DFT results

Al₇Ni₁₆Zr₆ (space group No. 225) by r2SCAN -> real part of the dielectric function at 633 nm -5.5, absorptive part ε_2 of the complex permittivity for 633 nm light 25
Ge₃Te₂Se (space group No. 156) by r2SCAN+rVV10 -> elastic constant C11 104 GPa, elastic constant C12 23.6 GPa, elastic constant C13 23.5 GPa, elastic constant C33 41.0 GPa, elastic constant C44 33.7 GPa, elastic constant C14 21.7 GPa
PuSb₂ (plutonium diantimonide) (space group No. 64) by r2SCAN+rVV10 -> net magnetization 0.00 Bohr magnetons per atom
ZnPdSc₂ (space group No. 225) by r2SCAN (remark: metallic, and in good metals electrons carry most of the heat) -> κ_e (Wiedemann–Franz, 300 K) 32 W/m·K, Pugh ratio (K/G) 2.39, speed of sound (longitudinal) 5.13 km/s, v_t 2.66 km/s, average speed of sound 2.97 km/s, Debye characteristic temperature 337 K, minimum phonon thermal conductivity 0.84 W/m·K
ZnSc₆P₂ (space group No. 189) by r2SCAN -> L* value 73, CIE a* 4, CIELAB b* (+ yellow, − blue) 13, CIELAB chroma C* 14
Sr2Pd3CuSb4 (space group P-4m2) by r2SCAN -> λ at the reflectance dip 500 nm, reflectance R(λ_dip) 24 %
SmRbP₄O₁₂ (space group No. 15) by r2SCAN -> mean Bader charge on rubidium atoms 0.91 e, mean Bader charge on samarium atoms 2.40 e, mean Bader charge on phosphorus atoms 3.88 e, mean Bader charge on oxygen atoms -1.57 e
Ga₂Zn₂Sr₃ (space group No. 12) by r2SCAN -> average Bader volume per Sr atom 22.9 Å3, average Bader volume per Zn atom 36.4 Å3, average Bader volume per Ga atom 30.7 Å3